Compound, Symmetry, Case, Method, Remark, Result
CuAgCs2O4, "Amm2, No. 38", "V_Cs^{0} defect (6-fold site), 32-atom cell", r2SCAN0, -, calculated widest gap near the Fermi level 1.890 eV; calculated gap between filled and empty levels 1.224 eV; net spin moment of the cell 1 μB; largest spin moment on one atom 0.425 μB
InIrMg2O6, "R3, No. 146", -, vdW-DF-cx, not the ground state, calculated widest gap near the Fermi level 1.802 eV; calculated gap between filled and empty levels 0.000 eV